Computed values

Q: What does PET-OMATPES, in a cluster expansion on structures that the potential relaxed and DFT didn't give for Ca3Ni6RuB2 (space group R-3m) (pair: Ni Ru) (remark: not scaled to DFT)?
A: The ordering energy ΔE_ord (CE of a machine-learned interatomic potential, with scaling to DFT) is -6 meV atom⁻¹.

Q: What does PET-MAD, in a cluster expansion on structures that the potential relaxed and DFT didn't give for Li5MgIn2 (space group R-3m) (pair: Li Mg) (remark: not scaled to DFT)?
A: The ordering energy ΔE_ord (CE of a machine-learned interatomic potential, with scaling to DFT) is -1 meV atom⁻¹.